Computed values

We ran HSE06 on Hf2TiO6 [P21/c] and found that its theoretical smallest direct band-gap energy E_g,dir is 4.88 eV.

When AlSb [F-43m] is calculated with HSEsol, the theoretical smallest direct band-gap energy E_g,dir is 2.36 eV, the theoretical fundamental gap including spin–orbit effects is 1.45 eV, the density is 4.29 g/cm³ and the energy relative to competing phases is -262 meV/atom. In the lab, it shows a smallest direct gap of 2.3 eV (300 K), a band gap of 1.6 eV (sphalerite, 298 K) and a density of 4.218 g/cm³ (sphalerite).